orthorhombic Ag5PTe2S4 (Amm2, orthorhombic) | HSE06 + SOC | Seebeck coefficient at zero doping and 300 K with 1/τ(E) ∝ DOS(E) -127 μV/K | Seebeck coefficient at zero doping and 600 K with 1/τ(E) ∝ DOS(E) -98 μV/K | Seebeck coefficient at zero doping and 900 K with 1/τ(E) ∝ DOS(E) -102 μV/K
tetragonal gallium sesquitelluride (I41md, tetragonal) | HSE06 + SOC | Seebeck coefficient at zero doping and 900 K with 1/τ(E) ∝ DOS(E) 391 μV/K
kesterite-type copper zinc tin selenide | r2SCAN + SOC (remark: The undoped crystal's own electrons and holes change the coefficient by 10 μV/K or more up to 10¹⁹ per cm³ at 300 K, up to 10²⁰ at 600 K and up to 10²⁰ at 900 K, and the second set's often at heavier doping and lower temperature too. Those values, of which some even have their sign reversed, hang on the gap, and on giving electrons and holes the same relaxation time. r2SCAN usually makes a gap too narrow. HSE06 gives these bands a gap of 0.75 eV) | Seebeck coefficient at zero doping and 300 K with 1/τ(E) ∝ DOS(E) -53 μV/K | Seebeck coefficient at zero doping and 600 K with 1/τ(E) ∝ DOS(E) -26 μV/K | Seebeck coefficient at zero doping and 900 K with 1/τ(E) ∝ DOS(E) -17 μV/K
triclinic ordered BaSe1.5S0.5 (P1, triclinic) | r2SCAN + SOC (remark: The undoped crystal's own electrons and holes change the coefficient by 10 μV/K or more up to 10¹⁹ per cm³ at 900 K, and the second set's often at heavier doping and lower temperature too. Those values, of which some even have their sign reversed, hang on the gap, and on giving electrons and holes the same relaxation time. r2SCAN usually makes a gap too narrow. HSE06 gives these bands a gap of 1.67 eV) | Seebeck coefficient at zero doping and 600 K with 1/τ(E) ∝ DOS(E) -790 μV/K | Seebeck coefficient at zero doping and 900 K with 1/τ(E) ∝ DOS(E) -601 μV/K
Cd2GeP4 (Pnma) | HSE06 + SOC | Seebeck coefficient at zero doping and 600 K with 1/τ(E) ∝ DOS(E) -24 μV/K | Seebeck coefficient at zero doping and 900 K with 1/τ(E) ∝ DOS(E) -14 μV/K
monoclinic BaSb3 (C2/m, monoclinic) | r2SCAN + SOC (remark: The undoped crystal's own electrons and holes change the coefficient by 10 μV/K or more up to 10²⁰ per cm³ at 300 K, up to 10²⁰ at 600 K and up to 10²¹ at 900 K, and the second set's often at heavier doping and lower temperature too. Those values, of which some even have their sign reversed, hang on the overlap, and on giving electrons and holes the same relaxation time. r2SCAN can close a real gap. HSE06 gives these bands no gap) | Seebeck coefficient at zero doping and 300 K with 1/τ(E) ∝ DOS(E) 20 μV/K | Seebeck coefficient at zero doping and 600 K with 1/τ(E) ∝ DOS(E) 27 μV/K | Seebeck coefficient at zero doping and 900 K with 1/τ(E) ∝ DOS(E) 27 μV/K
hexagonal ScAl3C3 (P63/mmc, hexagonal) | r2SCAN + SOC (remark: The undoped crystal's own electrons and holes change the coefficient by 10 μV/K or more up to 10¹⁹ per cm³ at 600 K and up to 10²⁰ at 900 K, and the second set's often at heavier doping and lower temperature too. Those values, of which some even have their sign reversed, hang on the gap, and on giving electrons and holes the same relaxation time. r2SCAN usually makes a gap too narrow. HSE06 gives these bands a gap of 0.74 eV) | Seebeck coefficient at zero doping and 300 K with 1/τ(E) ∝ DOS(E) 278 μV/K | Seebeck coefficient at zero doping and 600 K with 1/τ(E) ∝ DOS(E) 146 μV/K | Seebeck coefficient at zero doping and 900 K with 1/τ(E) ∝ DOS(E) 94 μV/K
monoclinic cobalt diantimonide (P21/c, monoclinic) | HSE06 + SOC | Seebeck coefficient at zero doping and 300 K with 1/τ(E) ∝ DOS(E) 48 μV/K | Seebeck coefficient at zero doping and 600 K with 1/τ(E) ∝ DOS(E) 51 μV/K | Seebeck coefficient at zero doping and 900 K with 1/τ(E) ∝ DOS(E) 41 μV/K